DFT (LDA) run on multilayer WS2 with 6 layers in AbA–BcB–AbA–BcB–AbA–BcB registry, stacking notation starts at the bottom, capitals mark anions (remark: not checked against measurements; the LDA lacks long-range dispersion) finished: interlayer binding energy (per interface) = 12.09 meV/Å²
DFT (LDA) run on 3L-MoS2 with the stacking sequence AbA CaC AcA, stacking notation starts at the bottom, capitals mark anions (remark: not checked against measurements; the LDA lacks long-range dispersion) finished: interlayer binding energy (per interface) = 12.82 meV/Å²